Calculated properties

RuCu3Ni2 (P3m1)
functional: optB88-vdW
remark: doubtful: it includes the strain energy of another functional's geometry
formation enthalpy: 0.1 eV/atom

Zn6In2N (Fm-3m)
functional: DFT-HSE06
formation enthalpy: 0.2 eV/atom

GaAl3As4 (I-42m)
functional: PET-OMAD-S (machine-learned potential)
bulk modulus: 66 GPa

TaRu2Cu (Fm-3m)
functional: BEEF-vdW
lowest zone-center optical phonon frequency (negative if imaginary): 144.6 cm-1